First-principles data

At the r2SCAN molecular dynamics level, the recoil ejection of F from the surface of rearranged form of fluorinated β-Ga2O3(010), with terminal F and bridging F (kick 25° from the outward normal at a random open azimuth to the F atom, which has 1 F-Ga bond to the surface and is outermost, 1.37 nm² cell at 0 K) (remark: not checked against measurements) shows an outward kinetic energy left to the F once it has escaped (estimated after a recoil of 6.078 eV) of 0.14 eV, an outward kinetic energy left to the F once it has escaped (estimated after a recoil of 6.536 eV) of 0.50 eV and an outward kinetic energy left to the F once it has escaped (estimated after a recoil of 8.305 eV) of 1.95 eV.
At the r2SCAN on HSE06 geometries level, the F_C–Sc_Si pair in 4H-silicon carbide (4H polytype, charge -1, spin 1/2, on the hexagonal site of Si and the quasi-cubic site of C, about Cs symmetry, nucleus: C with 4 Si at 1.88 to 1.94 Å, 3.46 Å from the atom with the most spin, mean of 2 alike) shows a net spin on the atom (in its Voronoi cell) of 0.046 electrons.
At the RPBE on r2SCAN geometries level, one impact of a neutral 50 eV Ar atom on bare α-quartz SiO2(0001), closed by siloxane bridges (incident along the normal, aimed at a point 0.1 Å from the highest Si atom, on a line that passes 1.57 Å from O at the top and 1.51 Å from O 0.1 Å below the top, slab at 0 K, at the moment of the greatest force on the projectile) (remark: not checked against measurements; one trajectory, not a mean) shows a potential energy (relative to the slab at rest and the projectile far away) of 30.70 eV.
According to DD-r2SCAN, Zr on Hf's site next to Zr on Hf's site in monoclinic HfO2 (space group P21/c) (net spin 0 μB at charge 0 and 1 μB at charge -1) has a transition level above valence band (0/-1) of 5.99 eV and a transition level below conduction band (0/-1) of 0.59 eV.
At the RPBE ΔSCF on r2SCAN+rVV10 geometries level, a surface Co atom (bonded to 9 Co, and to O of the adsorbate; 0.1 Å above the adsorbate-free surface's top heavy atom; one of 3 alike) beside the adsorbed product of the step MoO2Cl2 → MoO2Cl* + Cl* on clean (0001) surface of cobalt (surface coverage 1.19 nm⁻²) (remark: its lab check passed, but had no case like this; its calibration, in a metal, may not carry over; the product may have lower forms; about the mean of a spin-split line) shows a core-level Co 2p3/2 binding energy (from the Fermi level, calibrated to one measured line) of 778.11 eV.
According to ωB97M-V//ωB97X-D3(BJ), the reactant-complex minimum on the gas-phase potential energy surface for the oxidative addition Ru(CO)3 + HF → RuHF(CO)3 (total electron spin 0) (remark: not checked against measurements) has an enthalpy at 298 K relative to the separated reactants of -50.2 kJ/mol.
At the PBEsol + harmonic transition-state theory on rescaled r2SCAN geometries and vibrations level, boron interstitial migration in Nb4N3 (space group I4/mmm) (migrating boron ejects and replaces a lattice nitrogen atom, in the [001] direction, where transport is slowest) (remark: not checked against measurements; a lower path may have been missed) shows a log10 of the diffusivity in m²/s (100 °C) of -71.1, a log10 of the diffusivity in m²/s (400 °C) of -41.5, a log10 of the diffusivity in m²/s (800 °C) of -27.7, an activation energy of diffusion (Arrhenius slope at 400 °C) of 4.92 eV and a log10 of the diffusion prefactor D0 in m²/s (400 °C) of -4.6.
At the HSE06 (partly with r2SCAN force constants) + T-matrix level, the point defect Pt_Al in wurtzite aluminum nitride (defect charge +1, spin magnetic moment 2 μB) (remark: not checked against measurements; the defect's scattering is probably a little low; a charged defect's resonance can depend on the cell's size; leaves out scattering by the defect's spin or reorientation) shows a lowest resonant phonon-scattering frequency (sharp or broad, from the scattering phase shifts) of 2.2 THz.
According to PBEsol ΔSCF on r2SCAN+rVV10 geometries, a surface Ge atom (bonded to 3 Ge, and to Si of the adsorbate; 0.4 Å below the adsorbate-free surface's top heavy atom) beside the adsorbed product of the step SiH3(NiPr2) → SiH3* + NiPr2* on bare Ge(100) slab with p(2×2) dimer buckling (surface coverage 0.78 nm⁻²) (remark: its lab check passed, but had no case like this; a 3p hole stands in for the 3d one; the product may have lower forms) has a core-level Ge 3d5/2 binding energy (from the vacuum level of the adsorbate-free surface, calibrated to one measured line) of 33.71 eV and a core-level Ge 3d5/2 binding-energy shift (relative to the substrate's own line) of -0.11 eV.
According to r2SCAN+rVV10, a surface O atom (bonded to H and 3 Zn; donating an H bond to Br; 1.8 Å below the adsorbate-free surface's top heavy atom) beside reacted HBr (split into Br (on Zn) and H (on O)) on fluorinated wurtzite ZnO(10-10), with 11.9 F per nm² (coverage 0.75 per nm²) (remark: the surface is metastable, as it has a lower form; other products may be lower) has a bond length O-H of 0.97 Å, a shortest bond length O-Zn of 1.95 Å, a longest bond length O-Zn of 2.28 Å and a hydrogen-bond length from H to its acceptor (donated to Br) of 2.56 Å.
At the r2SCAN on HSE06 geometries level, the Mg_In–Si_In pair in c-indium oxide (charge +1, spin 1/2, on the In site with 6 O at a mean 2.18 Å and the In site with 6 O at a mean 2.19 Å, about C1 symmetry, nucleus: O with 1 Mg at 2.13 Å and 2 In at 2.13 to 2.24 Å, with the most spin) (remark: a lower, rearranged state exists; in a test radical the isotropic part was over 25% off the all-electron value) shows an isotropic ¹⁷O hyperfine coupling a of -96.3 MHz and an axial ¹⁷O hyperfine coupling b (A∥ = a + 2b) of -119 MHz.
According to optB86b-vdW on r2SCAN geometries, a substitutional potassium impurity at the titanium site in TiB2 (space group P6/mmm) (remark: not checked against measurements; may not be converged with the cell's size) has a solution energy (against bulk K and bulk Ti) of 9.13 eV.